{"compound": "La₉Al₃O₂", "space_group": "P-3m1", "system": "(10-11)-oriented surface, La₃Al₃ termination above La₆O₂", "method": "r2SCAN", "workfunction [eV]": 2.5}
{"compound": "SmAu₂Al₂", "space_group": "P4/nmm", "system": "(001)-oriented surface, Sm termination above Al", "method": "r2SCAN", "workfunction [eV]": 2.7}
{"compound": "Ag2CuGeS4", "space_group": "I-4", "system": "(110) surface, ending in half a plane of AgCu over S", "method": "r2SCAN", "workfunction [eV]": 6.2}
{"compound": "MgPd₅As", "space_group": "P4/mmm", "system": "(001)-oriented surface, 2 Pd termination above MgPd", "method": "r2SCAN", "workfunction [eV]": 5.0}
{"compound": "CaAu₄Al₈Si", "space_group": "P4mm", "system": "(103)-oriented surface, Al termination above Al and Si", "method": "r2SCAN", "workfunction [eV]": 4.2}
{"compound": "ZrCr5P3", "space_group": "P21/m", "system": "(100) surface, ending in Cr over P", "method": "r2SCAN", "workfunction [eV]": 4.2}
{"compound": "Zr₅N₂", "space_group": "C2/c", "system": "(100)-oriented surface, Zr termination above N", "method": "r2SCAN", "workfunction [eV]": 3.0}
{"compound": "Ti₃ZnC", "space_group": "Pm-3m", "system": "(100)-oriented surface, Ti₂C termination above TiZn", "method": "r2SCAN", "workfunction [eV]": 4.3}
{"compound": "Ca₂Cu₂Ga", "space_group": "Immm", "system": "(011)-oriented surface, Ca termination above Cu", "method": "r2SCAN", "workfunction [eV]": 2.5}
{"compound": "Sc₄Se₃S₂", "space_group": "C2/m", "system": "(31-2)-oriented surface, Sc₄Se₃S₂ termination above Sc₄Se₃S₂", "method": "r2SCAN", "workfunction [eV]": 3.4}
{"compound": "Y₃Ir₂Ge₃", "space_group": "Cmcm", "system": "(100)-oriented surface, Y₃Ir₂Ge₃ termination above Y₃Ir₂Ge₃", "method": "r2SCAN", "workfunction [eV]": 4.1}
{"compound": "CaHf₂Rh₃", "space_group": "P4/mmm", "system": "(001)-oriented surface, half a plane of Ca termination above Rh", "method": "r2SCAN", "workfunction [eV]": 2.0}
{"compound": "rock-salt TiC", "system": "(110)-oriented surface, TiC termination above TiC", "method": "r2SCAN", "workfunction [eV]": 3.9, "lab value": "work function 3.7 eV ((110) face)"}
{"compound": "RhPb", "space_group": "P6/mmm", "system": "(0001) surface, ending in Rh3Pb over 2 Pb", "method": "r2SCAN", "workfunction [eV]": 4.5}
{"compound": "Sc₂RuInC", "space_group": "P4/mmm", "system": "(110)-oriented surface, RuInC termination above 2 Sc", "method": "r2SCAN", "workfunction [eV]": 4.6}
{"compound": "Sc4In2O", "space_group": "I4/mmm", "system": "(101) surface, ending in Sc over In", "method": "r2SCAN", "workfunction [eV]": 3.6}